## non-crystalline In-Zn oxide of metal composition In:Zn = 1:5, O atom (bonded to 1 In and 3 Zn at 1.95 to 2.25 Å), defect-free, quenched sample 3
r2SCAN meta-GGA results
remark: such values missed their lab check; a learned potential made the glass
C_Q(¹⁷O): 3.76 MHz
η (EFG): 0.34

## α-aluminium oxide, La substitutional on Al next to a Zr substitutional on Al, charge +2, spin 1/2, about C1 symmetry, nucleus: O with 4 Al at 1.83 to 1.97 Å, 2.73 Å from the atom with the most spin
DD-PBE0 on HSE06 geometries results
isotropic ¹⁷O hyperfine constant A_iso: -4.58 MHz
anisotropic ¹⁷O hyperfine coupling constant b (A∥ = a + 2b): -4.50 MHz
¹⁷O quadrupolar coupling constant C_Q: 2.20 MHz
integrated spin magnetization in the atom's Voronoi volume: 0.023 electrons